Simulation summary

zircon-type ZrSiO4, P at the Si position, charge 0, spin 1/2, about Cs symmetry, nucleus: Si with 4 O at 1.61 to 1.63 Å, 3.67 Å from the atom with the most spin, mean of 2 alike
functional: r2SCAN on HSE06 geometries
remark: this charge is never the stable one; the isotropic part lacks core polarization
²⁹Si isotropic hyperfine coupling constant: -0.65 MHz
axial component b of the ²⁹Si hyperfine tensor (A∥ = a + 2b): -0.57 MHz

4H-SiC, Re at the Si position, 4H polytype, charge 0, spin 1/2, on the hexagonal site of Si, about Cs symmetry, nucleus: Si with 4 C at 1.88 to 1.89 Å, 3.13 Å from the atom with the most spin
functional: DD-PBE0 on HSE06 geometries
remark: a mean over unlike nuclei or directions; the isotropic part lacks core polarization
²⁹Si isotropic hyperfine coupling constant: -51.7 MHz
axial component b of the ²⁹Si hyperfine tensor (A∥ = a + 2b): -3.34 MHz

β-Si3N4 in P63/m, C on Si's site next to Ti on Si's site, charge -1, spin 1/2, about Cs symmetry, nucleus: Si with 4 N at 1.68 to 1.76 Å, 3.01 Å from the atom with the most spin, mean of 2 alike
functional: DD-PBE0 on HSE06 geometries
remark: the isotropic part lacks core polarization
²⁹Si isotropic hyperfine coupling constant: -8.88 MHz
axial component b of the ²⁹Si hyperfine tensor (A∥ = a + 2b): 0.42 MHz

C in Fd-3m, Si on C's site next to a vacancy of C, charge -1, spin 1/2, about C2h symmetry, nucleus: Si with 6 C at 1.95 to 1.98 Å, part of the defect, 1.98 Å from the atom with the most spin
functional: PBEsol on HSE06 geometries
remark: the isotropic part lacks core polarization
²⁹Si isotropic hyperfine coupling constant: 34.1 MHz
axial component b of the ²⁹Si hyperfine tensor (A∥ = a + 2b): -0.92 MHz

HfO2 in Pca21, Si on Hf's site next to Zr on Hf's site, charge -1, spin 1/2, about C1 symmetry, nucleus: Si with 3 O at 1.68 to 1.71 Å, part of the defect and with the most spin
functional: PBEsol on HSE06 geometries
remark: the electron may be partly the host's own; the isotropic part lacks core polarization
²⁹Si isotropic hyperfine coupling constant: -1630 MHz
axial component b of the ²⁹Si hyperfine tensor (A∥ = a + 2b): -51.6 MHz

diamond cubic Si in Fd-3m, Au on Si's site next to interstitial Li, charge 0, spin 1, about C3v symmetry, nucleus: Si with 3 Si at 2.35 to 2.36 Å, 1 Au at 2.45 Å and 1 Li at 2.70 Å, 2.45 Å from the atom with the most spin, mean of 3 alike
functional: PBEsol on HSE06 geometries
remark: the ground state is unsure; the isotropic part lacks core polarization
²⁹Si isotropic hyperfine coupling constant: -38.5 MHz
axial component b of the ²⁹Si hyperfine tensor (A∥ = a + 2b): -11.1 MHz

hexagonal La2O3, Si at the La position neighboring Ge at the La position, charge +1, spin 1/2, about C1 symmetry, nucleus: Si with 4 O at 1.64 to 1.67 Å and 2 La at 3.24 to 3.25 Å, part of the defect, 3.73 Å from the atom with the most spin
functional: r2SCAN on HSE06 geometries
remark: this charge is never the stable one; the isotropic part lacks core polarization
²⁹Si isotropic hyperfine coupling constant: -0.36 MHz
axial component b of the ²⁹Si hyperfine tensor (A∥ = a + 2b): -0.37 MHz

zinc blende Si0.5Ge0.5, Hg at the Si position, an ordered alloy, charge 0, spin 1, about C3v symmetry, nucleus: Si with 4 Ge at 2.37 to 2.40 Å, 4.78 Å from the atom with the most spin, mean of 3 alike
functional: PBEsol on HSE06 geometries
remark: the ground state is unsure; the isotropic part lacks core polarization
²⁹Si isotropic hyperfine coupling constant: -2.58 MHz
axial component b of the ²⁹Si hyperfine tensor (A∥ = a + 2b): -1.09 MHz

Si2N2O in Cmc21, C on N's site next to P on Si's site, charge -1, spin 1/2, about C1 symmetry, nucleus: Si with 1 O at 1.63 Å and 3 N at 1.73 to 1.75 Å, 2.99 Å from the atom with the most spin
functional: r2SCAN on HSE06 geometries
remark: this charge is never the stable one; the isotropic part lacks core polarization
²⁹Si isotropic hyperfine coupling constant: 6.42 MHz
axial component b of the ²⁹Si hyperfine tensor (A∥ = a + 2b): -1.17 MHz

wurtzite GaN in P63mc, Si on Ga's site next to interstitial N, charge +1, spin 1/2, about Cs symmetry, nucleus: Si with 4 N at 1.69 to 1.78 Å, part of the defect, 2.61 Å from the atom with the most spin
functional: DD-PBE0 on HSE06 geometries
remark: the isotropic part lacks core polarization
²⁹Si isotropic hyperfine coupling constant: -103 MHz
axial component b of the ²⁹Si hyperfine tensor (A∥ = a + 2b): -8.68 MHz

c-BN, Si at the B position neighboring C at the N position, charge +1, spin 1/2, about C3v symmetry, nucleus: Si with 3 N at 1.69 Å and 1 C at 1.74 Å, part of the defect, 1.74 Å from the atom with the most spin
functional: r2SCAN on HSE06 geometries
remark: probably depends on the cell's size; the isotropic part lacks core polarization
²⁹Si isotropic hyperfine coupling constant: -53.0 MHz
axial component b of the ²⁹Si hyperfine tensor (A∥ = a + 2b): -12.1 MHz

low quartz (SiO2), Li at an interstitial site neighboring C at the O position, charge 0, spin 1/2, about C1 symmetry, nucleus: Si with 3 O at 1.60 to 1.66 Å and 1 C at 1.86 Å, part of the defect, 1.86 Å from the atom with the most spin
functional: PBEsol on HSE06 geometries
remark: the isotropic part lacks core polarization
²⁹Si isotropic hyperfine coupling constant: 37.5 MHz
axial component b of the ²⁹Si hyperfine tensor (A∥ = a + 2b): -1.15 MHz

cubic Y2O3 in Ia-3, Si at the Y position neighboring N at the O position, charge -1, spin 1/2, on the Y site with 6 O at a mean 2.28 Å, about C1 symmetry, nucleus: Si with 3 O at 1.69 to 1.73 Å and 1 N at 1.74 Å, part of the defect, 3.77 Å from the atom with the most spin
functional: r2SCAN on HSE06 geometries
remark: this charge is never the stable one; the isotropic part lacks core polarization
²⁹Si isotropic hyperfine coupling constant: -19.1 MHz
axial component b of the ²⁹Si hyperfine tensor (A∥ = a + 2b): -0.85 MHz

HfSiO4 in I4_1/amd, O vacancy neighboring Ti at the Hf position, charge +1, spin 1/2, about Cs symmetry, nucleus: Si with 4 O at 1.63 to 1.65 Å, 3.56 Å from the atom with the most spin
functional: DFT-HSE06
remark: the isotropic part lacks core polarization
²⁹Si isotropic hyperfine coupling constant: -6.53 MHz
axial component b of the ²⁹Si hyperfine tensor (A∥ = a + 2b): -0.62 MHz

zinc blende GaP in F-43m, Si at the Ga position neighboring O at the P position, charge -1, spin 1/2, about C1 symmetry, nucleus: Si with 1 O at 1.60 Å and 3 P at 2.26 to 2.36 Å, part of the defect, 3.74 Å from the atom with the most spin
functional: r2SCAN on HSE06 geometries
remark: this charge is never the stable one; rough, as it's sensitive to the k-mesh; the isotropic part lacks core polarization
²⁹Si isotropic hyperfine coupling constant: -6.88 MHz
axial component b of the ²⁹Si hyperfine tensor (A∥ = a + 2b): -0.21 MHz

baddeleyite (ZrO2), Si at the Zr position neighboring Si at the Zr position, charge +1, spin 1/2, about C1 symmetry, nucleus: Si with 6 O at 1.77 to 1.90 Å, part of the defect, 5.01 Å from the atom with the most spin
functional: DFT-HSE06
remark: the isotropic part lacks core polarization
²⁹Si isotropic hyperfine coupling constant: -0.21 MHz
axial component b of the ²⁹Si hyperfine tensor (A∥ = a + 2b): -0.23 MHz